We ran transition-state theory on HSE06-D3(BJ)//r²SCAN+rVV10 on the reaction Ru(tmm)(CO)3 → Ru(tmm)(CO)2* + CO (Ru(tmm)(CO)3 = tricarbonyl(trimethylenemethane)ruthenium) on hydroxylated α-cristobalite SiO2(101) (4.9 single silanols/nm²) (A = 1.63 nm², P = 10 Pa) (remark: r2SCAN+rVV10 missed its lab check on sticking probabilities; a lower path may exist) and found that its Arrhenius parameter Ea for the rate constant from the adsorbed state at 250 °C is 1.71 eV, its log10 k_fwd (k_fwd in s⁻¹, adsorbed reactant) at 250 °C is -3.7, its log kb (base 10, backward reaction, s⁻¹) at 250 °C is 9.6 and its lg of the reactive collision probability at the surface at 250 °C is -15.2.
When the reaction HfI4 → HfI3* + I* at a full inhibitor layer of aniline (bound by aniline → C6H6N* + ½ H2; 2.7 per nm²), less one molecule per cell, on clean W(110) surface (A = 1.48 nm², P = 10 Pa) is calculated with transition-state theory on rev-vdW-DF2//r²SCAN+rVV10 (remark: not checked against measurements; with estimated vibrations), the Arrhenius parameter Ea for the rate constant from the adsorbed state at 250 °C is 0.69 eV, the log10 k_fwd (k_fwd in s⁻¹, adsorbed reactant) at 250 °C is 6.5 and the lg of the reactive collision probability at the surface at 250 °C is 0.0.
When the reaction O-H* + Hf(NMe2)4 → O-Hf(NMe2)3* + HNMe2 (Hf(NMe2)4 = tetrakis(dimethylamido)hafnium) at a full inhibitor layer of 1,2,4-triazole (bound by triazole + OH* → C2H2N3* + H2O; 4.2 per nm²), less one molecule per cell, on amorphous HfO2 film surface with an areal OH density of 6.7/nm² (A = 1.19 nm², P = 10 Pa) is calculated with transition-state theory on optB88-vdW//r²SCAN+rVV10 (remark: not checked against measurements; one patch of a glass that a learned potential made; the top may be a constrained point on the way into the layer; with estimated vibrations), the Arrhenius parameter Ea for the rate constant from the adsorbed state at 250 °C is 0.69 eV and the log10 k_fwd (k_fwd in s⁻¹, adsorbed reactant) at 250 °C is 6.5.
When the reaction Ru(acac)(CO)2* + H2 → RuH(CO)2* + Hacac on hydroxylated monoclinic ZrO2(-111), with 4.5 bridging OH per nm², carrying the product of Ru(acac)2(CO)2 → Ru(acac)(CO)2* + acac* (1.33 nm² cell, gas at 10 Pa) is calculated with transition-state theory on HSE06-D3(BJ)//r²SCAN+rVV10 (remark: not checked against measurements; a higher saddle may lie on the way; the precursor's own reaction is doubtful), the Arrhenius parameter Ea for the rate constant from the adsorbed state at 250 °C is 1.23 eV, the log10 k_fwd (k_fwd in s⁻¹, adsorbed reactant) at 250 °C is -1.5, the log kb (base 10, backward reaction, s⁻¹) at 250 °C is 12.4 and the lg of the reactive collision probability at the surface at 250 °C is -14.0.
When the reaction Ru(tmm)(CO)3 → C7H5O3Ru* + H* (by C-H scission; Ru(tmm)(CO)3 = tricarbonyl(trimethylenemethane)ruthenium) at a full inhibitor layer of (tert-butyl)(dimethylamino)dimethylsilane (bound by SiMe2(tBu)(NMe2) → SiC8H20N* + ½ H2; 1.9 per nm²) on clean Ru(0001) surface (A = 1.57 nm², P = 10 Pa) is calculated with transition-state theory on rev-vdW-DF2//r²SCAN+rVV10 (remark: not checked against measurements; an unconfirmed saddle; the inhibitors move aside, over an unknown barrier; with estimated vibrations), the Arrhenius parameter Ea for the rate constant from the adsorbed state at 250 °C is 1.53 eV, the log10 k_fwd (k_fwd in s⁻¹, adsorbed reactant) at 250 °C is -2.3, the log kb (base 10, backward reaction, s⁻¹) at 250 °C is 3.5 and the lg of the reactive collision probability at the surface at 250 °C is -15.7.
We ran transition-state theory on r²SCAN+rVV10 on the reaction InCp → C5H4In* + H* (by C-H scission; InCp = (cyclopentadienyl)indium) at a full inhibitor layer of butanethiol (bound by BuSH → C4H9S* + ½ H2; 5.9 per nm²), less one molecule per cell, on clean Mo(110) surface (A = 1.54 nm², P = 10 Pa) (remark: not checked against measurements; from a constrained structure, not a true saddle; the top may be a constrained point on the way into the layer; with estimated vibrations) and found that its Arrhenius parameter Ea for the rate constant from the adsorbed state at 250 °C is 0.58 eV, its log10 of the forward prefactor in s⁻¹ at 250 °C, with the adsorbed state as the initial state is 12.1, its log10 k_fwd (k_fwd in s⁻¹, adsorbed reactant) at 250 °C is 6.5, its log kb (base 10, backward reaction, s⁻¹) at 250 °C is -1.3 and its lg of the reactive collision probability at the surface at 250 °C is -7.6.
We ran transition-state theory on optB88-vdW//r²SCAN+rVV10 on the reaction [C2H3O2]* + MoCl5 → Cl* + [C2H3O2]MoCl4 at a full inhibitor layer of acetic acid (bound by AcOH + OH* → C2H3O2* + H2O; 3.4 per nm²), less one molecule per cell, on amorphous WO3 with 4.1 × 10¹⁴ OH/cm² (model of W native oxide) (A = 1.46 nm², P = 10 Pa) (remark: not checked against measurements; from a constrained structure, not a true saddle; one patch of a glass that a learned potential made; with estimated vibrations) and found that its Arrhenius parameter Ea for the rate constant from the adsorbed state at 400 °C is 1.29 eV, its log10 k_fwd (k_fwd in s⁻¹, adsorbed reactant) at 400 °C is 3.5, its log kb (base 10, backward reaction, s⁻¹) at 400 °C is 6.2 and its lg of the reactive collision probability at the surface at 400 °C is -5.9.
We ran transition-state theory on ωB97M-V//r²SCAN+rVV10 on the reaction O-H* + HfCl4 → O-HfCl3* + HCl at a full inhibitor layer of butanethiol (bound by BuSH + OH* → C4H9S* + H2O; 5.8 per nm²), less one molecule per cell, on hydroxylated hexagonal La2O3(0001), with 10.0 OH per nm² (1.20 nm² cell, gas at 10 Pa) (remark: not checked against measurements; from a constrained structure, not a true saddle; the slab has a lower form; the surface has many forms, and lower ones may exist; the true top may be higher; with estimated vibrations) and found that its Arrhenius parameter Ea for the rate constant from the adsorbed state at 250 °C is 0.55 eV, its log10 k_fwd (k_fwd in s⁻¹, adsorbed reactant) at 250 °C is 6.9 and its lg of the reactive collision probability at the surface at 250 °C is -4.3.
We ran transition-state theory on rev-vdW-DF2//r²SCAN+rVV10 on the reaction C4H12NSi* + H2 → C4H13NSi + H* at a full inhibitor layer of bis(dimethylamino)dimethylsilane (bound by SiMe2(NMe2)2 + H* → SiC4H12N* + C2H7N; 2.0 per nm²) on a-MoO3 with 4.1 OH/nm² (Mo native oxide model) (A = 1.46 nm², P = 10 Pa) (remark: r2SCAN+rVV10 missed its lab check on layers' densities and losses; from a constrained structure, not a true saddle; one patch of a glass that a learned potential made; with estimated vibrations) and found that its Arrhenius parameter Ea for the rate constant from the adsorbed state at 250 °C is 1.76 eV, its log10 k_fwd (k_fwd in s⁻¹, adsorbed reactant) at 250 °C is -4.8 and its lg of the reactive collision probability at the surface at 250 °C is -17.6.
When the reaction Ru(dmpd)* + H2 → RuH(dmpd)* + H* (with that H on an atom that held the fragment) on amorphous Si3N4 with 4.3 NH2 and 4.3 NH per nm², carrying the product of N-H* + Ru(dmpd)2 → N-Ru(dmpd)* + Hdmpd (A = 1.16 nm², P = 10 Pa) is calculated with transition-state theory on optB88-vdW//r²SCAN+rVV10 (remark: not checked against measurements; its edge-sharing tetrahedra may be unusually reactive; one patch of a glass that a learned potential made; the precursor's own reaction is doubtful; the slab has a lower form), the Arrhenius parameter Ea for the rate constant from the adsorbed state at 250 °C is 0.52 eV, the log10 k_fwd (k_fwd in s⁻¹, adsorbed reactant) at 250 °C is 8.0, the log kb (base 10, backward reaction, s⁻¹) at 250 °C is 7.6 and the log10 of the forward turnover frequency in s⁻¹ at 250 °C, neglecting the reverse reaction is -2.8.
We ran transition-state theory on optB88-vdW//r²SCAN+rVV10 on the reaction Ru(tmm)(CO)3 → C7H5O3Ru* + H* (by C-H scission; Ru(tmm)(CO)3 = tricarbonyl(trimethylenemethane)ruthenium) at a full inhibitor layer of ethanol (bound by EtOH + OH* → C2H5O* + H2O; 5.7 per nm²) on model of the native oxide film on cobalt, wurtzite CoO(0001) with bridging OH at a surface density of 5.7 nm⁻² (A = 1.40 nm², P = 10 Pa) (remark: not checked against measurements; an unconfirmed saddle; the inhibitors move aside, over an unknown barrier; this method nearly closes the oxide's gap; with estimated vibrations) and found that its Arrhenius parameter Ea for the rate constant from the adsorbed state at 250 °C is 2.75 eV, its log10 k_fwd (k_fwd in s⁻¹, adsorbed reactant) at 250 °C is -13.6 and its log10 of the forward turnover frequency in s⁻¹ at 250 °C, neglecting the reverse reaction is -24.0.
When the reaction Ru(tmm)(CO)3 → Ru(tmm)(CO)2* + CO (Ru(tmm)(CO)3 = tricarbonyl(trimethylenemethane)ruthenium) on Si(100)-(2×1) with one Si–OH and one Si–H per dimer and all Si–OH sites along the same edge of the row (A = 1.18 nm², P = 10 Pa) is calculated with transition-state theory on rev-vdW-DF2//r²SCAN+rVV10 (remark: this method missed its lab check on sticking probabilities), the Arrhenius parameter Ea for the rate constant from the adsorbed state at 250 °C is 1.65 eV, the log10 k_fwd (k_fwd in s⁻¹, adsorbed reactant) at 250 °C is -2.9, the log kb (base 10, backward reaction, s⁻¹) at 250 °C is 9.0 and the lg of the reactive collision probability at the surface at 250 °C is -16.4.
When the reaction HfCl4 → HfCl3* + Cl* at a full inhibitor layer of butanethiol (bound by BuSH → C4H9S* + H*; 3.6 per nm²), less one molecule per cell, on clean CoSi2(111) whose top three atomic planes are Si, Co and Si, in that order (A = 1.10 nm², P = 10 Pa) is calculated with transition-state theory on optB88-vdW//r²SCAN+rVV10 (remark: not checked against measurements; from a constrained structure, not a true saddle; the top may be a constrained point on the way into the layer; with estimated vibrations), the Arrhenius parameter Ea for the rate constant from the adsorbed state at 250 °C is 0.42 eV, the log10 k_fwd (k_fwd in s⁻¹, adsorbed reactant) at 250 °C is 9.0, the log kb (base 10, backward reaction, s⁻¹) at 250 °C is 9.6 and the log10 of the forward turnover frequency in s⁻¹ at 250 °C, neglecting the reverse reaction is 3.4.
When the reaction [C6H4N3]* + Mo(CO)6 → [C6H4N3]Mo(CO)5* + CO at a full inhibitor layer of benzotriazole (bound by benzotriazole → C6H4N3* + ½ H2; 5.0 per nm²) on bare TiN(100) slab (A = 1.78 nm², P = 10 Pa) is calculated with transition-state theory on optB88-vdW//r²SCAN+rVV10 (remark: not checked against measurements; from a constrained structure, not a true saddle; with estimated vibrations), the Arrhenius parameter Ea for the rate constant from the adsorbed state at 250 °C is 6.58 eV, the log10 k_fwd (k_fwd in s⁻¹, adsorbed reactant) at 250 °C is -52.8 and the lg of the reactive collision probability at the surface at 250 °C is -65.4.
When the reaction Ru(EtCp)* + H2 → RuH* + EtCpH on Cu2O(100) with 5.6 bridging OH per nm² (a model of copper's native oxide), carrying the product of O-H* + Ru(EtCp)(dmpd) → O-Ru(EtCp)* + Hdmpd (A = 1.43 nm², P = 10 Pa) is calculated with transition-state theory on r²SCAN+rVV10 (remark: not checked against measurements; a spin crossing wasn't calculated; the precursor's own reaction is doubtful), the Arrhenius parameter Ea for the rate constant from the adsorbed state at 250 °C is 0.96 eV, the log10 of the forward prefactor in s⁻¹ at 250 °C, with the adsorbed state as the initial state is 10.4, the log10 k_fwd (k_fwd in s⁻¹, adsorbed reactant) at 250 °C is 1.1, the log kb (base 10, backward reaction, s⁻¹) at 250 °C is 5.3 and the log10 of the forward turnover frequency in s⁻¹ at 250 °C, neglecting the reverse reaction is -6.7.
We ran transition-state theory on r²SCAN+rVV10 on the reaction [C8H18O3P]* + Mo(CO)6 → [C8H18O3P]Mo(CO)5* + CO at a full inhibitor layer of octylphosphonic acid (bound by OctPO3H2 → OctPO3H2*; 4.5 per nm²), less one molecule per cell, on amorphous Al2O3 film surface with an areal OH density of 7.2/nm² (A = 1.11 nm², P = 10 Pa) (remark: not checked against measurements; one patch of a glass that a learned potential made; the reference layer relaxed to a lower form; the slab has a lower form; with estimated vibrations) and found that its Arrhenius parameter Ea for the rate constant from the adsorbed state at 250 °C is 1.71 eV, its log10 of the forward prefactor in s⁻¹ at 250 °C, with the adsorbed state as the initial state is 12.3, its log10 k_fwd (k_fwd in s⁻¹, adsorbed reactant) at 250 °C is -4.2, its log kb (base 10, backward reaction, s⁻¹) at 250 °C is 10.9 and its lg of the reactive collision probability at the surface at 250 °C is -15.9.
We ran transition-state theory on optB88-vdW//r²SCAN+rVV10 on the reaction C4H10O3P* + H2O → BuPO3H2 + OH* at a full inhibitor layer of butylphosphonic acid (bound by BuPO3H2 → PC4H10O3* + H*; 3.8 per nm²) on clean (001) surface of C54-type TiSi2 (A = 1.57 nm², P = 10 Pa) (remark: r2SCAN+rVV10 missed its lab check on layers' densities and losses; includes a rearrangement of the surface; the saddle may be that of another motion; the slab has a lower form) and found that its Arrhenius parameter Ea for the rate constant from the adsorbed state at 250 °C is 0.85 eV and its log10 k_fwd (k_fwd in s⁻¹, adsorbed reactant) at 250 °C is 5.5.
When the reaction [C4H9S]* + HfCl4 → Cl* + [C4H9S]HfCl3 at a full inhibitor layer of butanethiol (bound by BuSH → C4H9S* + ½ H2; 5.6 per nm²) on clean Cu(110) surface (A = 1.08 nm², P = 10 Pa) is calculated with transition-state theory on optB88-vdW//r²SCAN+rVV10 (remark: not checked against measurements; from a constrained structure, not a true saddle; the top may be a constrained point on the way into the layer; with estimated vibrations), the Arrhenius parameter Ea for the rate constant from the adsorbed state at 250 °C is 1.93 eV, the log10 k_fwd (k_fwd in s⁻¹, adsorbed reactant) at 250 °C is -6.6 and the lg of the reactive collision probability at the surface at 250 °C is -19.8.
When the reaction SiMe2(NMe2)2 → SiMe2(NMe2)* + NMe2* (SiMe2(NMe2)2 = bis(dimethylamino)dimethylsilane) on bare c-TaN(100) (distorted) (A = 1.54 nm², P = 10 Pa) is calculated with transition-state theory on optB88-vdW//r²SCAN+rVV10 (remark: r2SCAN+rVV10 missed its lab check on sticking probabilities; a structure isn't fully relaxed; its electronic state is in doubt; the ideal slab's distortion is peculiar to this cell), the Arrhenius parameter Ea for the rate constant from the adsorbed state at 250 °C is 0.05 eV, the log10 k_fwd (k_fwd in s⁻¹, adsorbed reactant) at 250 °C is 12.8, the log kb (base 10, backward reaction, s⁻¹) at 250 °C is 11.4 and the log10 of the forward turnover frequency in s⁻¹ at 250 °C, neglecting the reverse reaction is 4.3.
We ran transition-state theory on ωB97M-V//r²SCAN+rVV10 on the reaction Ge-H* + aniline → Ge-NHPh* + H2 on Ge(100)-(2×1), with one H on each dimer atom (1.28 nm² cell, gas at 10 Pa) (remark: r2SCAN+rVV10 missed its lab check on sticking probabilities; a lower path may exist; with estimated vibrations) and found that its Arrhenius parameter Ea for the rate constant from the adsorbed state at 250 °C is 2.24 eV, its log10 k_fwd (k_fwd in s⁻¹, adsorbed reactant) at 250 °C is -10.2, its log kb (base 10, backward reaction, s⁻¹) at 250 °C is -5.4 and its lg of the reactive collision probability at the surface at 250 °C is -22.9.
When the reaction C4H12NOSi* + H2 → C4H13NOSi + H* at a full inhibitor layer of bis(dimethylamino)dimethylsilane (bound by SiMe2(NMe2)2 + H* → SiC4H12N* + C2H7N; 1.9 per nm²) on model Ru native oxide: disordered RuO2 overlayer on Ru(0001), 3.8 OH per nm² (A = 1.57 nm², P = 10 Pa) is calculated with transition-state theory on r²SCAN+rVV10 (remark: this method missed its lab check on layers' densities and losses; one patch of a glass that a learned potential made; the reference surface relaxed to a lower form; the surface rearranged as it relaxed), the Arrhenius parameter Ea for the rate constant from the adsorbed state at 250 °C is 0.28 eV, the log10 of the forward prefactor in s⁻¹ at 250 °C, with the adsorbed state as the initial state is 11.6, the log10 k_fwd (k_fwd in s⁻¹, adsorbed reactant) at 250 °C is 9.0, the log kb (base 10, backward reaction, s⁻¹) at 250 °C is 6.1, the kB T² d ln k_des/dT for the gaseous product at 250 °C is 1.49 eV and the log10 A (s⁻¹) for desorption of the gaseous product at 250 °C is 19.2.
We ran transition-state theory on optB88-vdW//r²SCAN+rVV10 on the reaction [C4H9S]* + Ru(tmm)(CO)3 → [C4H9S]Ru(tmm)(CO)2* + CO (Ru(tmm)(CO)3 = tricarbonyl(trimethylenemethane)ruthenium) at a full inhibitor layer of butanethiol (bound by BuSH → C4H9S* + H*; 4.4 per nm²) on bare Pnma-NiSi(010) (b < a, c) (A = 1.13 nm², P = 10 Pa) (remark: not checked against measurements; a higher saddle may lie on the way; from a constrained structure, not a true saddle; the slab has a lower form; with estimated vibrations) and found that its Arrhenius parameter Ea for the rate constant from the adsorbed state at 250 °C is 2.77 eV, its log10 k_fwd (k_fwd in s⁻¹, adsorbed reactant) at 250 °C is -15.7, its log kb (base 10, backward reaction, s⁻¹) at 250 °C is 3.7 and its lg of the reactive collision probability at the surface at 250 °C is -27.0.
When the reaction HfCl4 → HfCl3* + Cl* at a full inhibitor layer of butanethiol (bound by BuSH → C4H9S* + ½ H2; 6.5 per nm²), less one molecule per cell, on bare NiAl(110) slab (A = 0.92 nm², P = 10 Pa) is calculated with transition-state theory on r²SCAN+rVV10 (remark: not checked against measurements; the reference layer relaxed to a lower form; with estimated vibrations), the Arrhenius parameter Ea for the rate constant from the adsorbed state at 250 °C is 1.38 eV, the log10 of the forward prefactor in s⁻¹ at 250 °C, with the adsorbed state as the initial state is 12.5, the log10 k_fwd (k_fwd in s⁻¹, adsorbed reactant) at 250 °C is -0.8, the log kb (base 10, backward reaction, s⁻¹) at 250 °C is -0.5 and the log10 of the forward turnover frequency in s⁻¹ at 250 °C, neglecting the reverse reaction is -10.6.
We ran transition-state theory on rev-vdW-DF2//r²SCAN+rVV10 on the reaction O-H* + MoCl5 → O-MoCl4* + HCl at a full inhibitor layer of (dimethylamino)trimethylsilane (bound by SiMe3(NMe2) + H* → SiC3H9* + C2H7N; 2.3 per nm²), less one molecule per cell, on rutile SnO2(110), hydroxylated (terminal OH: 4.7 nm⁻², bridging OH: 4.7 nm⁻²) (A = 1.29 nm², P = 10 Pa) (remark: not checked against measurements; sensitive to the slab's thickness; with estimated vibrations) and found that its Arrhenius parameter Ea for the rate constant from the adsorbed state at 400 °C is 0.84 eV, its log10 k_fwd (k_fwd in s⁻¹, adsorbed reactant) at 400 °C is 6.9, its log kb (base 10, backward reaction, s⁻¹) at 400 °C is 5.3 and its lg of the reactive collision probability at the surface at 400 °C is -2.2.